First-principles data

| Compound | Case | Theory | Remark | Activation barrier (from the adsorbed state) [eV] | Transition-state energy (relative to the separated reactants) [eV] | Reverse barrier (from the adsorbed products) [eV] |
|---|---|---|---|---|---|---|
| bare α-quartz SiO2(0001), closed by siloxane bridges | etch step (*O)2SiF2 + HF(g) + H2O(g) → (*O)SiF3 + *OH + H2O(g) (HF breaking the Si-O back bond, with H2O as the proton's relay; once the site has reacted with 2 HF), 1.44 nm² cell | HSE06-D3(BJ)//r2SCAN+rVV10 | r2SCAN+rVV10 missed its lab check on barriers | 0.40 | -0.39 | 0.45 |